DFT-PBEsol gives ZnGaSnSb3 (Imm2) (remark: without LO-TO splitting) a highest-frequency Γ mode without LO–TO splitting of 209 cm^-1.

PET-MAD-S 1.6 (machine-learned potential) gives BaCdZn2 (R3m) (remark: without LO-TO splitting) a highest-frequency Γ mode without LO–TO splitting of 159 cm^-1.

PET-MAD-S 1.6 (machine-learned potential) predicts that SbGa3S4Te2 (Cm) (remark: without LO-TO splitting) has a highest-frequency Γ mode without LO–TO splitting of 360 cm^-1.

SevenNet-l3i5 (machine-learned potential) predicts that Sc5RuPd4 (P4/mmm) (remark: without LO-TO splitting) has a highest-frequency Γ mode without LO–TO splitting of 268 cm^-1.

PET-MAD-S 1.6 (machine-learned potential) gives B2Al3NP4 (R3m) (remark: without LO-TO splitting) a highest-frequency Γ mode without LO–TO splitting of 730 cm^-1.

PET-OMat-S (machine-learned potential) gives Mn2SbBi (R-3m) (remark: without LO-TO splitting) a highest-frequency Γ mode without LO–TO splitting of 163 cm^-1.

SevenNet-0 (machine-learned potential) predicts that Zr2Ti4FeAs2 (Amm2) (remark: without LO-TO splitting) has a highest-frequency Γ mode without LO–TO splitting of 230 cm^-1.

DFT-PBEsol predicts that SrNa2S2 (P-3m1) (remark: without LO-TO splitting) has a highest-frequency Γ mode without LO–TO splitting of 229 cm^-1.

SevenNet-0 (machine-learned potential) gives Yb3PbC (Pm-3m) (remark: without LO-TO splitting) a highest-frequency Γ mode without LO–TO splitting of 291 cm^-1.

DFT-PBEsol gives BaSeCl (Immm) (remark: without LO-TO splitting) a highest-frequency Γ mode without LO–TO splitting of 259 cm^-1.

DFT-HSE06 gives ZrPo (P6_3/mmc) (remark: without LO-TO splitting) a highest-frequency Γ mode without LO–TO splitting of 186 cm^-1.

DFT (LDA) predicts that Hf3VCo4 (P4/mmm) (remark: doubtful; without LO-TO splitting) has a highest-frequency Γ mode without LO–TO splitting of 252 cm^-1.